Calculated properties

δ′-NbN in #194, r2SCAN-optimized geometry; r2SCAN + spin-orbit coupling; ρ₀λ product along a (constant mean free path approximation) 28.6 ×10⁻¹⁶ Ω m²; c-axis ρ₀λ figure of merit in the constant-mean-free-path approximation 20.0 ×10⁻¹⁶ Ω m²; ρλ product (constant mean free path, from the direction-averaged conductivity) 25.0 ×10⁻¹⁶ Ω m²
CaGaN in P4/nmm, r2SCAN structure; r2SCAN + spin-orbit coupling; ρ₀λ product along a (constant mean free path approximation) 18.5 ×10⁻¹⁶ Ω m²; c-axis ρ₀λ figure of merit in the constant-mean-free-path approximation 99.2 ×10⁻¹⁶ Ω m²; ρλ product (constant mean free path, from the direction-averaged conductivity) 25.3 ×10⁻¹⁶ Ω m²
CaCdGe in #189, r2SCAN-optimized geometry; HSE06 (remark: its Fermi surface is small, so slight doping could change this greatly; this method found a gap on its coarse mesh, which may be false); ρ₀λ product along a (constant mean free path approximation) 522 ×10⁻¹⁶ Ω m²; c-axis ρ₀λ figure of merit in the constant-mean-free-path approximation 292 ×10⁻¹⁶ Ω m²; ρλ product (constant mean free path, from the direction-averaged conductivity) 414 ×10⁻¹⁶ Ω m²
SrZn$_{5}$ in #62, relaxed using the r2SCAN functional, b the shortest axis and a the longest; PBEsol; ρ₀λ product along a (constant mean free path approximation) 18.6 ×10⁻¹⁶ Ω m²; (ρ₀λ)_b, constant mean free path 18.9 ×10⁻¹⁶ Ω m²; c-axis ρ₀λ figure of merit in the constant-mean-free-path approximation 19.1 ×10⁻¹⁶ Ω m²; ρλ product (constant mean free path, from the direction-averaged conductivity) 18.8 ×10⁻¹⁶ Ω m²
LaNiC2 in Amm2, r2SCAN structure, axes a < b < c; r2SCAN + spin-orbit coupling; ρ₀λ product along a (constant mean free path approximation) 12.0 ×10⁻¹⁶ Ω m²; (ρ₀λ)_b, constant mean free path 18.2 ×10⁻¹⁶ Ω m²; c-axis ρ₀λ figure of merit in the constant-mean-free-path approximation 25.3 ×10⁻¹⁶ Ω m²; ρλ product (constant mean free path, from the direction-averaged conductivity) 16.9 ×10⁻¹⁶ Ω m²
LiBi in #123, r2SCAN-optimized geometry; HSE06; ρ₀λ product along a (constant mean free path approximation) 8.53 ×10⁻¹⁶ Ω m²; c-axis ρ₀λ figure of merit in the constant-mean-free-path approximation 16.9 ×10⁻¹⁶ Ω m²; ρλ product (constant mean free path, from the direction-averaged conductivity) 10.2 ×10⁻¹⁶ Ω m²
CuBe2 in Fd-3m; RPBE (remark: not checked against measurements); ρλ at constant λ 13.4 ×10⁻¹⁶ Ω m²
BaAl$_{2}$Ge$_{2}$ in #62, after r2SCAN structural relaxation, unit cell with b < a < c; r2SCAN + spin-orbit coupling (remark: its Fermi surface is small, so slight doping could change this greatly); ρ₀λ product along a (constant mean free path approximation) 313 ×10⁻¹⁶ Ω m²; (ρ₀λ)_b, constant mean free path 175 ×10⁻¹⁶ Ω m²; c-axis ρ₀λ figure of merit in the constant-mean-free-path approximation 657 ×10⁻¹⁶ Ω m²; ρλ product (constant mean free path, from the direction-averaged conductivity) 287 ×10⁻¹⁶ Ω m²
SrAuCd in #62, after r2SCAN structural relaxation, unit cell with b < a < c; r2SCAN; ρ₀λ product along a (constant mean free path approximation) 21.6 ×10⁻¹⁶ Ω m²; (ρ₀λ)_b, constant mean free path 14.7 ×10⁻¹⁶ Ω m²; c-axis ρ₀λ figure of merit in the constant-mean-free-path approximation 21.9 ×10⁻¹⁶ Ω m²; ρλ product (constant mean free path, from the direction-averaged conductivity) 18.8 ×10⁻¹⁶ Ω m²
LiCu$_{2}$Si in #225; LAK (remark: not checked against measurements); ρλ at constant λ 9.17 ×10⁻¹⁶ Ω m²
C49-TiSi$_{2}$, r2SCAN-optimized geometry with lattice parameters a < c < b; HSE06; ρ₀λ product along a (constant mean free path approximation) 19.5 ×10⁻¹⁶ Ω m²; (ρ₀λ)_b, constant mean free path 44.2 ×10⁻¹⁶ Ω m²; c-axis ρ₀λ figure of merit in the constant-mean-free-path approximation 18.4 ×10⁻¹⁶ Ω m²; ρλ product (constant mean free path, from the direction-averaged conductivity) 23.4 ×10⁻¹⁶ Ω m²
Nb$_{2}$AlC MAX phase in #194; HSE06 (remark: not checked against measurements); ρ₀λ product along a (constant mean free path approximation) 9.96 ×10⁻¹⁶ Ω m²; c-axis ρ₀λ figure of merit in the constant-mean-free-path approximation 43.0 ×10⁻¹⁶ Ω m²; direction-averaged ρ₀λ product (constant mean free path approximation) 13.4 ×10⁻¹⁶ Ω m²